r2SCAN+D3(BJ) gives ZrMoS4 (Pm) an average volume per atom of 19.8 Å3/atom.